aqueous reaction of NH₃ with Ti(OH)₃-NHTi(OH)₃ (a model cluster for the oxidised surface of titanium nitride) that breaks the Ti–N bond, 3 additional explicit H₂O, etchant at 1 mol L⁻¹, path starting with binding of the new group at the metal center by ωB97M-V/SMD//B3LYP-D4 (remark: this method missed its lab check; includes the metal's uptake of water; the metal may hold too few waters; forms with a further bridge, which can be much lower, were left out) → Gibbs energy of the reactant complex relative to the separated reactants (25 °C) -26.3 kJ/mol, Gibbs energy of the first transition state relative to the separated reactants (Ti-N forms, 25 °C) 20.7 kJ/mol, Gibbs energy of the intermediate relative to the separated reactants (with the bond whole and a new group other than water on the metal, 25 °C) -17.0 kJ/mol, Gibbs energy of the second transition state relative to the separated reactants (Ti-N breaks, 25 °C) 0.6 kJ/mol, Gibbs energy of the product complex relative to the separated reactants (25 °C) -61.5 kJ/mol
the aqueous cleavage of the Ge-Si bond of Ge(SiH3)F2-SiH3 (a cluster model of SiGe) by OH⁻, 3 further explicit waters, etchant at 1 mol/L, associative path by r²SCAN-D4/SMD//B3LYP-D4 (remark: this method missed its lab check) → Gibbs energy of the reactant complex relative to the separated reactants (25 °C) 19.3 kJ/mol, Gibbs energy of the intermediate relative to the separated reactants (adduct, 25 °C) -44.4 kJ/mol, Gibbs energy of the second transition state relative to the separated reactants (Ge-Si breaks and H transfer, 25 °C) 65.1 kJ/mol, Gibbs energy of the product complex relative to the separated reactants (25 °C) -74.8 kJ/mol
Y-O bond breaking by HCl(aq) in Y₂O₃ modeled as an YCl₂(H₂O)-OY(OH)₂(H₂O) cluster, route starting with metal binding of the new group, in 1 M pre-associated etchant with 3 extra explicit solvent waters by ωB97M-V/SMD//B3LYP-D4 (remark: this method missed its lab check; includes the metal's uptake of water; the metal may hold too few waters; forms with a further bridge, which can be much lower, were left out) → Gibbs energy of the reactant complex relative to the separated reactants (25 °C) -148.8 kJ/mol, Gibbs energy of the first transition state relative to the separated reactants (Y-Cl forms, 25 °C) -130.7 kJ/mol, Gibbs energy of the first intermediate relative to the separated reactants (with the bond whole and a new group other than water on the metal, 25 °C) -158.3 kJ/mol, Gibbs energy of the second transition state relative to the separated reactants (2 H transfers, 25 °C) -95.3 kJ/mol, Gibbs energy of the second intermediate relative to the separated reactants (with the bond whole and a new group other than water on the metal, 25 °C) -96.2 kJ/mol, Gibbs energy of the third transition state relative to the separated reactants (Y-O breaks, 25 °C) -86.6 kJ/mol
the aqueous cleavage of the Si-O bond of Si(CH3)(OH)2-OH (a cluster model of a low-k organosilicate) by HF2⁻, 3 further explicit waters, etchant at 1 mol/L, associative path by LC-ωPBE-D3(BJ)/SMD//B3LYP-D4 (remark: this method missed its lab check) → Gibbs energy of the reactant complex relative to the separated reactants (25 °C) 14.4 kJ/mol, Gibbs energy of the first transition state relative to the separated reactants (Si-F forms and H transfer, 25 °C) 70.9 kJ/mol, Gibbs energy of the first intermediate relative to the separated reactants (adduct, 25 °C) 49.7 kJ/mol, Gibbs energy of the second transition state relative to the separated reactants (2 H transfers, 25 °C) 57.4 kJ/mol, Gibbs energy of the second intermediate relative to the separated reactants (adduct, 25 °C) 47.1 kJ/mol, Gibbs energy of the third intermediate relative to the separated reactants (adduct, 25 °C) 45.7 kJ/mol
Ge–Sn bond cleavage in GeH₃-SnH₃ (a cluster model of GeSn) by F⁻ in aqueous solution, 3 additional explicit water molecules, 1 M etchant, direct pathway without adduct formation by ωB97M-V/SMD//B3LYP-D4 (remark: this method missed its lab check) → Gibbs energy of the reactant complex relative to the separated reactants (25 °C) 33.2 kJ/mol, Gibbs energy of the first transition state relative to the separated reactants (Ge-F forms, Ge-O forms and Ge-Sn breaks, 25 °C) 116.1 kJ/mol, Gibbs energy of the intermediate relative to the separated reactants (with the bond broken and a new group on the center, 25 °C) 103.7 kJ/mol, Gibbs energy of the second transition state relative to the separated reactants (H transfer, 25 °C) 145.7 kJ/mol, Gibbs energy of the product complex relative to the separated reactants (25 °C) 76.3 kJ/mol
aqueous GeCl₃-OGeH₃ + OH⁻ reaction (Ge–O cleavage, GeO₂ cluster model), 3 additional explicit H₂O, etchant at 1 mol L⁻¹, associative reaction path by ωB97M-V/C-PCM//B3LYP-D4 (remark: this method missed its lab check) → Gibbs energy of the reactant complex relative to the separated reactants (25 °C) 45.1 kJ/mol, Gibbs energy of the first transition state relative to the separated reactants (Ge-O forms and H transfer, 25 °C) 40.6 kJ/mol, Gibbs energy of the first intermediate relative to the separated reactants (adduct, 25 °C) -77.6 kJ/mol, Gibbs energy of the second transition state relative to the separated reactants (Ge-O forms, 25 °C) -58.1 kJ/mol, Gibbs energy of the second intermediate relative to the separated reactants (adduct, 25 °C) -71.9 kJ/mol, Gibbs energy of the third transition state relative to the separated reactants (2 H transfers, 25 °C) -42.6 kJ/mol
Y-O bond breaking by HCl(aq) in Y₂O₃ modeled as an YF₂(H₂O)-OY(OH)₂(H₂O) cluster, route starting with metal binding of the new group, in 1 M pre-associated etchant with 3 extra explicit solvent waters by r²SCAN-D4/SMD//B3LYP-D4 (remark: this method missed its lab check; includes the metal's uptake of water; the metal may hold too few waters; forms with a further bridge, which can be much lower, were left out) → Gibbs energy of the reactant complex relative to the separated reactants (25 °C) -129.3 kJ/mol, Gibbs energy of the first transition state relative to the separated reactants (Y-Cl forms, 25 °C) -109.8 kJ/mol, Gibbs energy of the intermediate relative to the separated reactants (with the bond whole and a new group other than water on the metal, 25 °C) -117.6 kJ/mol, Gibbs energy of the product complex relative to the separated reactants (25 °C) -91.4 kJ/mol
the aqueous oxidation of the Si-Si bond of Si(SiH3)(OH)2-SiH3 (a cluster model of silicon) by H2O2 with NH3, 3 further explicit waters, etchant at 1 mol/L, its parts already together, multistep oxidation by ωB97M-V/SMD//B3LYP-D4 (remark: this method missed its lab check) → Gibbs energy of the reactant complex relative to the separated reactants (25 °C) 17.2 kJ/mol, Gibbs energy of the first transition state relative to the separated reactants (Si-O forms, 25 °C) 50.4 kJ/mol, Gibbs energy of the intermediate relative to the separated reactants (adduct, 25 °C) 24.7 kJ/mol, Gibbs energy of the second transition state relative to the separated reactants (Si-O forms, Si-Si breaks, O-O breaks and H transfer, 25 °C) 43.6 kJ/mol, Gibbs energy of the product complex relative to the separated reactants (25 °C) -531.5 kJ/mol
Si-O scission by HF (aqueous, HSQ cluster model SiH₂(OSiH₃)-OSiH₃), 3 additional explicit H₂O, etchant at 1 mol L⁻¹, associative reaction path by PBE0-D3(BJ)/SMD//B3LYP-D4 (remark: this method missed its lab check) → Gibbs energy of the reactant complex relative to the separated reactants (25 °C) 30.0 kJ/mol, Gibbs energy of the first transition state relative to the separated reactants (Si-F forms and 2 H transfers, 25 °C) 50.4 kJ/mol, Gibbs energy of the intermediate relative to the separated reactants (adduct, 25 °C) 45.7 kJ/mol, Gibbs energy of the second transition state relative to the separated reactants (Si-O breaks and 2 H transfers, 25 °C) 44.8 kJ/mol, Gibbs energy of the product complex relative to the separated reactants (25 °C) 27.7 kJ/mol
aqueous YCl₂(H₂O)-OY(OH)₂(H₂O) + HF₂⁻ reaction (Y–O cleavage, Y₂O₃ cluster model), 3 additional explicit H₂O, etchant at 1 mol L⁻¹, path starting with binding of the new group at the metal center by r²SCAN-D4/SMD//B3LYP-D4 (remark: this method missed its lab check; includes the metal's uptake of water; the metal may hold too few waters; forms with a further bridge, which can be much lower, were left out) → Gibbs energy of the reactant complex relative to the separated reactants (25 °C) -107.7 kJ/mol, Gibbs energy of the first transition state relative to the separated reactants (Y-F forms, 25 °C) -92.4 kJ/mol, Gibbs energy of the first intermediate relative to the separated reactants (with the bond whole and a new group other than water on the metal, 25 °C) -139.8 kJ/mol, Gibbs energy of the second transition state relative to the separated reactants (Y-F forms, 25 °C) -104.8 kJ/mol, Gibbs energy of the second intermediate relative to the separated reactants (with the bond whole and a new group other than water on the metal, 25 °C) -164.9 kJ/mol, Gibbs energy of the third transition state relative to the separated reactants (2 H transfers, 25 °C) -141.0 kJ/mol
the aqueous cleavage of the Si-O bond of Si(OH)3-OSi(OH)3 (a cluster model of SiO2) by water (helped by NH4⁺), 3 further explicit waters, etchant at 1 mol/L, associative path by ωB97M-V/C-PCM//B3LYP-D4 (remark: this method missed its lab check) → Gibbs energy of the reactant complex relative to the separated reactants (25 °C) 6.2 kJ/mol, Gibbs energy of the first intermediate relative to the separated reactants (adduct, 25 °C) 63.4 kJ/mol, Gibbs energy of the second intermediate relative to the separated reactants (adduct, 25 °C) 85.4 kJ/mol, Gibbs energy of the third transition state relative to the separated reactants (H transfer, 25 °C) 84.5 kJ/mol, Gibbs energy of the third intermediate relative to the separated reactants (adduct, 25 °C) 75.6 kJ/mol, Gibbs energy of the fourth transition state relative to the separated reactants (Si-O breaks, 25 °C) 75.1 kJ/mol
the aqueous oxidation of the Si-Si bond of Si(SiH3)(OH)2-SiH3 (a cluster model of silicon) by H2SO5, 3 further explicit waters, etchant at 1 mol/L, its parts already together, one-step oxidation by PBE0-D3(BJ)/SMD//B3LYP-D4 (remark: this method missed its lab check) → Gibbs energy of the reactant complex relative to the separated reactants (25 °C) 11.6 kJ/mol, Gibbs energy of the transition state relative to the separated reactants (2 Si-O bonds form, Si-Si breaks, O-O breaks and H transfer, 25 °C) 97.5 kJ/mol, Gibbs energy of the product complex relative to the separated reactants (25 °C) -522.2 kJ/mol
the aqueous oxidation of the Si-H bond of Si(BH3⁻)(SiH3)(OH)-H (a cluster model of silicon with boron) by peracetic acid, 3 further explicit waters, etchant at 1 mol/L, one-step oxidation by r²SCAN-D4/SMD//B3LYP-D4 (remark: this method missed its lab check) → Gibbs energy of the reactant complex relative to the separated reactants (25 °C) 17.6 kJ/mol, Gibbs energy of the transition state relative to the separated reactants (Si-O forms, H-O forms, Si-H breaks and O-O breaks, 25 °C) 45.9 kJ/mol, Gibbs energy of the product complex relative to the separated reactants (25 °C) -419.3 kJ/mol
Si-N bond scission by aqueous H₃PO₄ in Si(NH₂)₂F-NHSiH₃ (a model cluster for Si3N4), 3 additional explicit H₂O, etchant at 1 mol L⁻¹, associative reaction path by ωB97M-V/C-PCM//B3LYP-D4 (remark: this method missed its lab check) → Gibbs energy of the reactant complex relative to the separated reactants (25 °C) 11.1 kJ/mol, Gibbs energy of the first transition state relative to the separated reactants (Si-O forms, 25 °C) 16.2 kJ/mol, Gibbs energy of the first intermediate relative to the separated reactants (adduct, 25 °C) -33.1 kJ/mol, Gibbs energy of the second transition state relative to the separated reactants (2 H transfers, 25 °C) -11.6 kJ/mol, Gibbs energy of the second intermediate relative to the separated reactants (adduct, 25 °C) -48.5 kJ/mol, Gibbs energy of the third transition state relative to the separated reactants (Si-O forms, 25 °C) -16.6 kJ/mol
Si-O bond scission in Si(OH)₃-OSn(OH)₃ (Sn silicate cluster model) by aqueous F⁻, 3 additional explicit H₂O, etchant at 1 mol L⁻¹, associative reaction path by r²SCAN-D4/SMD//B3LYP-D4 (remark: this method missed its lab check; includes the metal's uptake of water; the metal may hold too few waters; forms with a further bridge, which can be much lower, were left out) → Gibbs energy of the reactant complex relative to the separated reactants (25 °C) -68.3 kJ/mol, Gibbs energy of the first transition state relative to the separated reactants (Si-F forms, 25 °C) -15.5 kJ/mol, Gibbs energy of the first intermediate relative to the separated reactants (adduct, 25 °C) -18.9 kJ/mol, Gibbs energy of the second transition state relative to the separated reactants (2 H transfers, 25 °C) -15.8 kJ/mol, Gibbs energy of the second intermediate relative to the separated reactants (adduct, 25 °C) -40.5 kJ/mol, Gibbs energy of the third transition state relative to the separated reactants (Si-O breaks, 25 °C) -30.8 kJ/mol
NH₃-facilitated water attack on cluster-modeled SiO₂ (Si(OH)F₂-OSiH₃) with Si-O bond rupture in an aqueous medium, 3 additional explicit H₂O, etchant at 1 mol L⁻¹, associative reaction path by ωB97M-V/C-PCM//B3LYP-D4 (remark: this method missed its lab check) → Gibbs energy of the reactant complex relative to the separated reactants (25 °C) -1.2 kJ/mol, Gibbs energy of the first transition state relative to the separated reactants (Si-O forms and H transfer, 25 °C) 34.5 kJ/mol, Gibbs energy of the intermediate relative to the separated reactants (adduct, 25 °C) -16.2 kJ/mol, Gibbs energy of the second transition state relative to the separated reactants (Si-O breaks, 25 °C) 42.4 kJ/mol, Gibbs energy of the product complex relative to the separated reactants (25 °C) 12.1 kJ/mol